DFT results

Task: estimate the HISS+SOC result for a (1 1 0)-oriented surface of MgHfZrZn (P4mm, #99) (film thickness 6.5 Å).
Answer: vacuum work function 3.7 eV

Q: What does r2SCAN+SOC give for a (10-10)-oriented surface of MgZrSb<sub>2</sub> (P-3m1, #164) (film thickness 10.6 Å)?
A: The calculated bandgap is 0.0 eV.